Calculated properties

When a-Hf–La–Al–Ta–O (9.9 at.% Hf, 9.9 at.% La, 8.5 at.% Al, 7 at.% Ta and 64.8 at.% O) is calculated with r²SCAN (remark: a learned potential made the glass), the static relative permittivity εr is 19.077. When amorphous GeTe is calculated with r2SCAN+rVV10 (remark: a learned potential made the glass; its conductivities tend to be high), the k_min(300 K) in the Cahill-Pohl model is 0.31 W/m-K, the Cahill-Pohl minimum thermal conductivity at high temperature is 0.32 W/m-K, the longitudinal sound velocity is 2.62 km s⁻¹ and the transverse speed of sound is 1.45 km s⁻¹.